First-principles data

formula & case & functional & remark & result \\
\hline
V_Al near the interfaces of SiO$_2$ on polar-terminated Al$_{0.25}$Ga$_{0.75}$N & at 5.8 Å into Al$_{0.25}$Ga$_{0.75}$N off interface 1, the Al$_{0.25}$Ga$_{0.75}$N (0001) metal-polar face bordering SiO$_2$, with bonds to 4 N & HSE06 & one site in one model; a metastable level; the defect moves or rebonds away from this site; not converged with the cell's size; a broken-symmetry spin state; this method missed its lab check; includes rebonding & trap energy E$_T$ − E$_v$ in Al$_{0.25}$Ga$_{0.75}$N band-edge reference, vertical transition +2 → +1 2.94 eV; E$_{relax}$ after vertical transition (+2 → +1) 1.50 eV; mass-weighted distortion ΔQ (+2/+1) 11.8 amu^½ Å \\
a Ga vacancy near the interface of Si3N4 on the polar faces of Al0.25Ga0.75N & 3.2 Å into the Al0.25Ga0.75N from interface 1, the metal face, (0001), of Al0.25Ga0.75N against Si3N4, at a site bonded to 4 N & HSE06 & one site in one model; a metastable level; the defect moves or rebonds away from this site; includes a wider rearrangement of the stack; this method missed its lab check; includes rebonding & trap energy E$_T$ − E$_v$ in Al$_{0.25}$Ga$_{0.75}$N band-edge reference, vertical transition +3 → +2 2.23 eV; E$_{relax}$ after vertical transition (+3 → +2) 1.09 eV; trap energy E$_T$ − E$_v$ in Al$_{0.25}$Ga$_{0.75}$N band-edge reference, vertical transition +2 → +3 0.24 eV; E$_{relax}$ after vertical transition (+2 → +3) 0.90 eV; mass-weighted distortion ΔQ (+3/+2) 4.4 amu^½ Å \\